Calculated properties

Q: What does dielectric-dependent PBE0 give for amorphous Mg2Y2O5 on 4H-SiC (remark: a learned potential made the glass)?
A: The calculated band gap of the dielectric is 5.67 eV.

Task: estimate the HSE06 + spin-orbit coupling result for the In0.9375Ga0.0625As/AlAs0.5625Sb0.4375 heterojunction (substrate: InAs(001)).
Answer: electron barrier from In0.9375Ga0.0625As into AlAs0.5625Sb0.4375 1.01 eV, hole barrier from In0.9375Ga0.0625As into AlAs0.5625Sb0.4375 -0.000644 eV, calculated band gap E_g of In0.9375Ga0.0625As 0.277 eV and calculated band gap E_g of AlAs0.5625Sb0.4375 1.29 eV

Q: What does r2SCAN+rVV10 give for TiO2(101) [I4_1/amd]/orthorhombic Rb2S3(100)?
A: The interfacial work of separation is 0.626 J/m2, the closest atomic contact across the interface is 2.50 Å and the interface dipole is 0.344 eV.

Task: estimate the r2SCAN+rVV10 result for 1T-PdTe2(0001)/rhombohedral ZrCl2(0001) (remark: this method failed a lab check: work of separation).
Answer: interfacial work of separation 0.259 J/m2